ErAuIn (P-62m); r2SCAN meta-GGA; Er d DOS at EF 0.42 per eV per Er atom
InAu2Er2 (No. 127); r2SCAN meta-GGA; Er d DOS at EF 0.81 per eV per Er atom
Heusler InPd2Er; r2SCAN meta-GGA; Er d DOS at EF 0.58 per eV per Er atom